## ReRu₉ (P6̄m2, no. 187), (0001)-plane biaxial strain: +1%, cell clamped out of plane
MACE-MPA-0 (machine-learned potential) results
ΔE vs. the undeformed cell: 7.235 meV per atom
⟨σ∥⟩ (tension positive): 8.047 GPa